| Compound | Case | Theory | Remark | Result |
|---|---|---|---|---|
| dried amorphous SiO2 surface with strained, exposed Si and a free OH density of 1.4 nm⁻² | Cl atom (bonded to B; one of 3 alike) of intact adsorbed BCl3, 0.69 nm⁻² coverage | PBEsol ΔSCF on r2SCAN+rVV10 geometries | not checked against measurements; one small patch, and a learned potential made the glass; the surface is metastable, as it has a lower form; at best metastable, as a reacted form is lower | Cl 2p3/2 core-level shift with respect to B-bound Cl in gaseous BCl3 -2.13 eV |
| OH-terminated m-HfO2(-111) (terminal OH: 2.3 nm⁻², bridging OH: 2.3 nm⁻²) | Cl atom (bonded to H, and to Hf of the surface; donating an H bond to O) of intact adsorbed HCl, 0.76 nm⁻² coverage | PBEsol ΔSCF on r2SCAN+rVV10 geometries | not checked against measurements; at best metastable, as a reacted form is lower | Cl 2p3/2 core-level shift with respect to H-bound Cl in gaseous HCl -1.94 eV |
| Ru(0001), with a quarter layer of O in hcp hollows (2×2) | Cl atom (bonded to 3 Ru of the surface) of reacted SnCl4 (split into Cl3Sn (on O and Ru) and Cl (on Ru)), coverage 0.99 per nm² | r2SCAN ΔSCF on r2SCAN+rVV10 geometries | not checked against measurements; other products may be lower | chemical shift of the chlorine 2p3/2 binding energy relative to chlorine bonded to tin in SnCl4 vapour, corrected by adding the work function of the adsorbate-free surface -2.62 eV; initial-state contribution to the Cl 2p3/2 core-level shift relative to Cl bonded to Sn in gas-phase SnCl4, with the work function of the adsorbate-free surface added 0.43 eV; final-state component ΔE_final of the Cl 2p3/2 shift from Cl bonded to Sn in SnCl4 gas, after addition of the work function of the surface without adsorbate -3.05 eV |